bulk SnF4 crystal in I4/mmm, etch reaction SnF4(s) + CF3COOH(g) → SnF3(CF3COO)(g) + HF(g) | r2SCAN+rVV10 | overall reaction energy per atom removed: 2.05 eV
bulk AgCl in Fm-3m, etch reaction AgCl(s) + CH3OH(g) → Ag(OCH3)(g) + HCl(g) | ωB97M-V//r2SCAN+rVV10 (remark: only r2SCAN+rVV10 has a lab check's verdict) | overall reaction energy per atom removed: 4.03 eV
fluorinated (-111) surface of monoclinic ZrO2 with 18.0 F atoms per nm², reaction Zr* + 4 F* + CF3COOH(g) → Zr vacancy + ZrF3(CF3COO)(g) + HF(g) at a top Zr atom (originally bonded to 6 F; already out on the surface, 6.4 Å from its lattice site), on a reconstructed surface, cell area 1.33 nm² | HSE06-D3(BJ)//r2SCAN+rVV10 (remark: r2SCAN+rVV10 missed its lab check on which materials etch; the surface has many rebuilt forms, and lower ones may exist; the surface is metastable, as it has a lower form) | overall reaction energy per atom removed: 2.74 eV
fluorinated bixbyite In2O3(111), F areal density 3.4 × 10¹⁴ cm⁻², reaction In* + 3 F* + 3 CH3COOH(g) → In vacancy + In(CH3COO)3(g) + 3 HF(g) at a top In atom (originally bonded to 3 O and 3 F), 1.78 nm² slab cell | RPBE//r2SCAN+rVV10 (remark: r2SCAN+rVV10 missed its lab check on which materials etch) | overall reaction energy per atom removed: 2.99 eV
bulk CuBr in F-43m, etch reaction CuBr(s) + Hhfac(g) → Cu(hfac)(g) + HBr(g) | r2SCAN+rVV10 | overall reaction energy per atom removed: 2.71 eV
(001) CuCl2, reaction Cu* + 2 Cl* + 2 Hacnac(g) → Cu vacancy + Cu(acnac)2(g) + 2 HCl(g) (acnac = 4-iminopent-2-en-2-olate) at a top Cu atom (originally bonded to 4 Cl), 1.67 nm² slab cell | RPBE//r2SCAN+rVV10 (remark: r2SCAN+rVV10 missed its lab check on which materials etch; a lower magnetic state may exist; its electronic state is in doubt) | overall reaction energy per atom removed: 1.41 eV
bulk La2O3 crystal in P-3m1, etch reaction 1/2 La2O3(s) + 3 HCl(g) + NH3(g) → LaCl3(NH3)(g) + 1.5 H2O(g) | r2SCAN+rVV10 (remark: the last uptake includes an O atom's return to its site) | overall reaction energy per atom removed: -0.75 eV
(111) BaF2, reaction Ba* + 2 F* + 2 Al(CH3)3(g) → Ba vacancy + Ba(CH3)2(g) + 2 AlF(CH3)2(g) at a top Ba atom (originally bonded to 7 F), 1.48 nm² slab cell | ωB97M-V//r2SCAN+rVV10 (remark: r2SCAN+rVV10 missed its lab check on which materials etch) | overall reaction energy per atom removed: 7.71 eV
bulk MnCl2 crystal in R-3m, etch reaction MnCl2(s) + 2 PF3(g) → MnCl2(PF3)2(g) | rev-vdW-DF2//r2SCAN+rVV10 (remark: only r2SCAN+rVV10 has a lab check's verdict) | overall reaction energy per atom removed: 1.37 eV
fivefold-coordinated site on ScF3(100), reaction Sc* + 3 F* + en(g) → Sc vacancy + ScF3(en)(g) (en = ethylenediamine) at a top Sc atom (originally bonded to 5 F), 1.62 nm² slab cell | RPBE//r2SCAN+rVV10 (remark: not checked against measurements; includes a rearrangement of the surface; the vacancy's form may be peculiar to r2SCAN+rVV10) | overall reaction energy per atom removed: 3.05 eV
(10-10) LaCl3, reaction La* + 3 Cl* + 3 Hacnac(g) → La vacancy + La(acnac)3(g) + 3 HCl(g) (acnac = 4-iminopent-2-en-2-olate) at a top La atom (originally bonded to 8 Cl), 1.96 nm² slab cell | ωB97M-V//r2SCAN+rVV10 (remark: r2SCAN+rVV10 missed its lab check on which materials etch) | overall reaction energy per atom removed: 5.53 eV
(110) MgF2, reaction Mg* + 2 F* + iPrOH(g) → Mg vacancy + MgF(OiPr)(g) + HF(g) at a top Mg atom (originally bonded to 5 F), 1.58 nm² slab cell | rev-vdW-DF2//r2SCAN+rVV10 (remark: r2SCAN+rVV10 missed its lab check on which materials etch) | overall reaction energy per atom removed: 6.08 eV
FeF3(01-12) at its fivefold site, reaction Fe* + 3 F* + 3 SiCl4(g) → Fe vacancy + FeCl3(g) + 3 SiFCl3(g) at a top Fe atom (originally bonded to 5 F), 1.33 nm² cell | r2SCAN+rVV10 (remark: this method missed its lab check on which materials etch) | overall reaction energy per atom removed: 2.28 eV
fluorinated MgO(111), with 13.1 F per nm², reaction Mg* + 2 F* + 2 Al(CH3)3(g) → Mg vacancy + Mg(CH3)2(g) + 2 AlF(CH3)2(g) at a top Mg atom (originally bonded to 3 O and 3 F), 1.22 nm² slab cell | HSE06-D3(BJ)//r2SCAN+rVV10 (remark: r2SCAN+rVV10 missed its lab check on which materials etch) | overall reaction energy per atom removed: 7.06 eV
(0001) surface of fluorinated α-Al2O3, 10.2 F atoms/nm², reaction Al* + 3 F* + DME(g) → Al vacancy + AlF3(DME)(g) (DME = 1,2-dimethoxyethane) at a top Al atom (originally bonded to 3 F and 3 O), on a reconstructed surface, cell area 1.37 nm² | r2SCAN+rVV10 (remark: not checked against measurements; the surface has many rebuilt forms, and lower ones may exist) | overall reaction energy per atom removed: 3.03 eV
(11-20) facet of α-AlF3, reaction Al* + 3 F* + 2 PMe3(g) → Al vacancy + AlF3(PMe3)2(g) at a top Al atom (originally bonded to 5 F), 1.39 nm² slab cell | rev-vdW-DF2//r2SCAN+rVV10 (remark: not checked against measurements) | overall reaction energy per atom removed: 1.46 eV
SrF2(111), reaction Sr* + 2 F* + PEt3(g) → Sr vacancy + SrF2(PEt3)(g) at a top Sr atom (originally bonded to 7 F), 1.29 nm² cell | RPBE//r2SCAN+rVV10 (remark: not checked against measurements) | overall reaction energy per atom removed: 4.48 eV
hexacoordinate site on the (01-12) face of GaF3, reaction Ga* + 3 F* + SiBr4(g) → Ga vacancy + GaF2Br(g) + SiFBr3(g) at a top Ga atom (originally bonded to 6 F), 2.01 nm² slab cell | ωB97M-V//r2SCAN+rVV10 (remark: r2SCAN+rVV10 missed its lab check on which materials etch) | overall reaction energy per atom removed: 3.28 eV
β-ZrF4 (100) surface, reaction Zr* + 4 F* + 3 H2O(g) → Zr vacancy + ZrF(OH)3(g) + 3 HF(g) at a top Zr atom (originally bonded to 6 F), 1.54 nm² slab cell | HSE06-D3(BJ)//r2SCAN+rVV10 (remark: r2SCAN+rVV10 missed its lab check on which materials etch) | overall reaction energy per atom removed: 4.69 eV
(01-12) InF3, reaction In* + 3 F* + CH3CN(g) → In vacancy + InF3(CH3CN)(g) at a top In atom (originally bonded to 6 F), 1.17 nm² slab cell | ωB97M-V//r2SCAN+rVV10 (remark: not checked against measurements) | overall reaction energy per atom removed: 3.73 eV
NiCl2(10-14) slab with one more NiCl2 unit, reaction Ni* + 2 Cl* + 2 C2H6(g) → Ni(C2H5)2(g) + 2 HCl(g) at the added Ni atom (originally bonded to 4 Cl), 1.44 nm² slab cell | RPBE//r2SCAN+rVV10 (remark: r2SCAN+rVV10 missed its lab check on which materials etch; its electronic state is in doubt) | overall reaction energy per atom removed: 3.04 eV
fivefold-coordinated site on CrF3(01-12), reaction Cr* + 3 F* + 2 HNMe2(g) → Cr vacancy + CrF(NMe2)2(g) + 2 HF(g) at a top Cr atom (originally bonded to 5 F), 1.27 nm² slab cell | HSE06-D3(BJ)//r2SCAN+rVV10 (remark: r2SCAN+rVV10 missed its lab check on which materials etch; includes a rearrangement of the surface) | overall reaction energy per atom removed: 6.71 eV
SnO2(110) (rutile, fluorinated, F coverage 9.3 nm⁻²), reaction Sn* + 4 F* + pyridine(g) → Sn vacancy + SnF4(py)(g) (py = pyridine) at a top Sn atom (originally bonded to 5 O and 1 F), 1.29 nm² slab cell | ωB97M-V//r2SCAN+rVV10 (remark: not checked against measurements; sensitive to the slab's thickness) | overall reaction energy per atom removed: 4.62 eV
adsorbate-free NiO(100), reaction Ni* + 2 HCl(g) + NH3(g) → Ni vacancy holding 2 H + NiCl2(NH3)(g) at a top Ni atom (originally bonded to 5 O), 1.38 nm² slab cell | ωB97M-V//r2SCAN+rVV10 (remark: not checked against measurements) | overall reaction energy per atom removed: -0.45 eV